Simulation summary

With r²SCAN+U, we obtain for MnFeSiO4 (Pnma) a ratio of bulk to shear moduli (K/G) of 2.68, a P-wave velocity VP of 6.90 km s⁻¹, a transverse speed of sound of 3.45 km s⁻¹, an average sound velocity of 3.87 km s⁻¹, a Debye temperature of 513 K and a κ_min of 1.5 W m⁻¹ K⁻¹.